DFT results

triclinic C34H28N6O2 in P-1
functional: r²SCAN+rVV10 shifted to the HSE06 gap
refractive index (589 nm, 14° from c): 1.58
RI at 589 nm (vibration direction 24° from a): 2.03
index of refraction at 589 nm for light polarized almost perpendicular to the ac-plane: 2.09